We ran LDA (VWN) on Cl6 Cs1 Rb1 Sn1 [#216] and found that its calculated E$_{gap}$ is 2.36 eV. We ran GGA-PBE on an atomically thin sheet of Al1 B2 N3 and found that its VBM depth below vacuum is 5.43 eV.